Simulation summary

Calculations on a (110)-oriented TiCu2Co surface (#99) (6.4 Å slab) with MACE-MPA-0 (machine-learned potential) yield an E_surf of 1.59 J/m^2.
Calculations on a (11-20)-oriented InTaS2 surface (#187) (4.9 Å slab) with PBEsol yield an E_surf of 1.27 J/m^2.
Calculations on a (001)-oriented Ni surface (3.5 Å slab) with PBE yield an E_surf of 2.17 J/m^2. Measurements on Ni (Fm-3m) find a mean surface energy of 2.28 J/m².
With LDA, we obtain for a (110)-oriented rocksalt ScN surface (6.3 Å slab) (remark: doubtful: it includes the strain energy of another functional's geometry) an E_surf of 2.91 J/m^2.
With LDA, we obtain for a (11-20)-oriented hexagonal close-packed Y surface (5.4 Å slab) (remark: doubtful: it includes the strain energy of another functional's geometry) an E_surf of 1.18 J/m^2.
Calculations on a (100)-oriented ordered Cd0.5Zn0.5Te surface (#31) (4.5 Å slab) with r2SCAN yield an E_surf of 0.22 J/m^2.
Calculations on a (11-20)-oriented ordered In0.5Al0.5N surface (#156) (9.8 Å slab) with PBEsol+D3 (remark: doubtful: it includes the strain energy of another functional's geometry) yield an E_surf of 1.82 J/m^2.
Calculations on the (100) surface of TiPdSi2 (Pmn21) (7.8 Å film) with vdW-DF (remark: doubtful: it includes the strain energy of another functional's geometry) yield an E_surf of 0.98 J/m^2.
With r2SCAN, we obtain for the (110) surface of GaSnTe2 (P4/mmm) (9.1 Å film) an E_surf of 0.19 J/m^2.
Calculations on a (010)-oriented ordered Al0.75In0.25P0.5Sb0.5 surface (#8) (4.2 Å slab) with PBEsol (remark: doubtful: it includes the strain energy of another functional's geometry) yield an E_surf of 0.60 J/m^2.
Calculations on the (100) surface of BaCuCoAs2 (I-4m2) (4.1 Å film) with PET-OMat-S (machine-learned potential) yield an E_surf of 0.58 J/m^2.
Calculations on the (11-20) surface of HgZnS2 (R3m) (7.9 Å film) with Stillinger-Weber (force field) yield an E_surf of 0.87 J/m^2.
Calculations on a (001)-oriented CuSr2O4 surface (#139) (18.1 Å slab) with PBE+D3(BJ) (remark: doubtful) yield an E_surf of 0.81 J/m^2.
Calculations on the (10-11) surface of Hf2N2Se (P-3m1) (8.4 Å film) with r2SCAN yield an E_surf of 2.22 J/m^2.
Calculations on a (010)-oriented NiFeB2 surface (#31) (15.3 Å slab) with MACE-MPA-0 (machine-learned potential) yield an E_surf of 2.28 J/m^2.
Calculations on a (110)-oriented CuFe surface (#123) (8.7 Å slab) with LDA (VWN) (remark: doubtful: it includes the strain energy of another functional's geometry) yield an E_surf of 2.47 J/m^2.